- the reaction MoN(CO)* → Mo(CO)* + N* on Mo(110): optB88-vdW//rev-vdW-DF2 (remark: this method puts whole depositions too far uphill) reaction energy (each species adsorbed separately) 0.44 eV
- hexagonal Lu-Sn compound Lu5Sn3 [P63/mcm], r2SCAN structure: r2SCAN+SOC mean Fermi velocity 2.87 ×10⁵ m/s